Simulation summary

gas-phase ligand exchange Ni(CH2CHCH2)Cp + Al(C2H5)3 → Ni(C2H5)Cp + Al(CH2CHCH2)(C2H5)2 by ωB97X-D3(BJ) → first reactant's reacting Ni–C bond length 1.94 Å, Mayer bond order of the first reactant's reacting nickel–carbon bond 1.96, q(Ni) (Hirshfeld, reactant 1) 0.10 e, Al–C bond length (reacting bond, second reactant) 1.96 Å, Mayer bond order of the reacting Al-C bond in the second reactant 1.03, Hirshfeld partial charge on the Al atom of the second reactant 0.57 e
ligand redistribution Ni(CH2CHCH2)2(g) + Ga(CH3)3(g) → Ni(CH2CHCH2)(CH3)(g) + Ga(CH2CHCH2)(CH3)2(g) by ωB97X-D3(BJ) → Ni-C distance (new bond, first product) 1.89 Å, Mayer bond index for the Ni-C bond formed in the first product 0.93, first product's Hirshfeld charge on nickel 0.18 e, Ga–C internuclear separation for the new bond in the second-listed product 1.99 Å, MBO(Ga–C) for the new bond in the second product 1.19, Hirshfeld atomic charge of Ga in the second reaction product 0.48 e